First-principles data

## single Ti_Al defect 5.3 Å beneath the Al-terminated Al$_{3}$Ta(110) surface
rev-vdW-DF2 results
Δz of Ti from the topmost clean-surface atoms (positive outward): -5.31 Å
off-center displacement of Ti: 0.03 Å
shortest Ti–Al distance: 2.73 Å
shortest Ti–Ta distance: 2.85 Å
QTAIM charge of Ti: 0.92 e
maximum host-atom displacement: 0.05 Å

## substitutional Ti at the Ru site 0.2 Å below the Ru/Si-terminated (110) surface of CsCl-type RuSi
rev-vdW-DF2 results
Δz of Ti from the topmost clean-surface atoms (positive outward): 0.08 Å
off-center displacement of Ti: 0.25 Å
shortest Ti–Si distance: 2.65 Å
shortest Ti–Ru distance: 2.91 Å
QTAIM charge of Ti: 1.20 e
maximum host-atom displacement: 0.18 Å

## Ti_Mo in Mo$_{3}$Si(110) (Si-terminated, site depth 4.1 Å)
rev-vdW-DF2 results
Δz of Ti from the topmost clean-surface atoms (positive outward): -4.09 Å
off-center displacement of Ti: 0.02 Å
shortest Ti–Mo distance: 2.41 Å
shortest Ti–Si distance: 2.72 Å
QTAIM charge of Ti: 1.06 e
maximum host-atom displacement: 0.04 Å

## Ti in place of one N atom in the top plane of the N-terminated ε-TaN(10-11) surface, off-site relaxation of Ti
rev-vdW-DF2 results
remark: magnetic, but relaxed without spin
Δz of Ti from the topmost clean-surface atoms (positive outward): 0.80 Å
off-center displacement of Ti: 1.54 Å
shortest Ti–N distance: 2.02 Å
QTAIM charge of Ti: 0.63 e
maximum host-atom displacement: 0.15 Å